At the r2SCAN+rVV10 level, calcium bromide (CaBr2) in P-3m1 shows a magnetic moment of 0.00 μ_B/atom.
At the r2SCAN+rVV10 level, V(OH)2 in P-3m1 shows a magnetic moment of 0.00 μ_B/atom.
According to HSE06 hybrid DFT, KCaBiF6 in P-6 has a magnetic moment of 0.00 μ_B/atom.
At the r2SCAN+U level, Cr5O8 in P-1 shows a magnetic moment of 0.00 μ_B/atom.
According to r2SCAN+rVV10, Ba2RhIrN2 in P42/mnm has a magnetic moment of 0.00 μ_B/atom.
At the r2SCAN meta-GGA level, Pb2YOsO6 in C2/m shows a magnetic moment of 0.00 μ_B/atom.
According to r2SCAN+U, CrTi2O5 in Cmcm has a magnetic moment of 0.50 μ_B/atom.
According to DFT (PBE), PrRu2Ge2 in I4/mmm (remark: 4f moments left out) has a magnetic moment of 0.00 μ_B/atom.
According to r2SCAN+rVV10, ordered GeTe0.25Se0.75 in Pm has a magnetic moment of 0.00 μ_B/atom.
According to r2SCAN+U, orthorhombic perovskite CaCoO3 has a magnetic moment of 0.00 μ_B/atom.
According to DFT (PBE), V2BeB6 in P6/mmm has a magnetic moment of 0.00 μ_B/atom.
According to DFT (PBE), CrVN2 in P-6m2 has a magnetic moment of 0.00 μ_B/atom.
At the r2SCAN+rVV10 level, Bi2CoO2F4 in Cmce shows a magnetic moment of 0.00 μ_B/atom.
According to r2SCAN meta-GGA, LiCaFeF6 in P312 (remark: the magnetic order is undecided) has a magnetic moment of 0.00 μ_B/atom.
At the r2SCAN meta-GGA level, WBe6Al2C6 in R-3 shows a magnetic moment of 0.00 μ_B/atom.
According to r2SCAN meta-GGA, Li2SO4·H2O in P21 has a magnetic moment of 0.00 μ_B/atom.
At the r2SCAN meta-GGA level, Ir2TiGa in I4/mmm shows a magnetic moment of 0.21 μ_B/atom.
At the r2SCAN meta-GGA level, Sm2MnRu2RhSi4 in C222 (remark: 4f moments left out; the magnetic order is undecided) shows a magnetic moment of 0.26 μ_B/atom.
At the HSE06 hybrid DFT level, zinc arsenide (Zn3As2) in I-42d shows a magnetic moment of 0.00 μ_B/atom.
At the DFT (PBE) level, SmThAs2S2 in Pmma (remark: 4f moments left out) shows a magnetic moment of 0.00 μ_B/atom.
At the r2SCAN+rVV10 level, ordered PbBr0.5Cl1.5 in Pmc21 shows a magnetic moment of 0.00 μ_B/atom.
According to r2SCAN+U, K2NiMnF6 in I4/mmm has a magnetic moment of 0.00 μ_B/atom.
According to r2SCAN meta-GGA, V2OsBe3 in P63/mmc has a magnetic moment of 0.00 μ_B/atom.
At the r2SCAN meta-GGA level, TlLu5S8 in C2/m shows a magnetic moment of 0.00 μ_B/atom.
According to r2SCAN meta-GGA, Cu2AlBS4 in Pc has a magnetic moment of 0.00 μ_B/atom.
According to HSE06 hybrid DFT, wolframite-type manganese tungstate has a magnetic moment of 0.00 μ_B/atom.
At the DFT (PBE) level, Rb3Au2I5 in C2/m shows a magnetic moment of 0.00 μ_B/atom.
At the r2SCAN+rVV10 level, CdI2-type silicon disulfide in P-3m1 shows a magnetic moment of 0.00 μ_B/atom.
According to DFT (PBE), beryllium carbonate (BeCO3) in Pma2 has a magnetic moment of 0.00 μ_B/atom.
At the r2SCAN0 level, yttrium metaphosphate (YP3O9) in C2221 shows a magnetic moment of 0.00 μ_B/atom.
According to r2SCAN+rVV10, In7Si8O16Se7 in P-6 has a magnetic moment of 0.00 μ_B/atom.
At the HSE06 hybrid DFT level, NaLiHgO2 in P4/nmm shows a magnetic moment of 0.00 μ_B/atom.